First-principles data

When the N_i defect in B1 MgO (charge state -1) is calculated with PBEsol, the distance from N to O (the nearest O) is 1.45 Å, the distance from N to Mg (the 2 nearest Mg) is 1.91 Å, the distance from N to Mg (the 3rd nearest Mg) is 2.03 Å and the distance from N to Mg (the 4th nearest Mg) is 2.14 Å.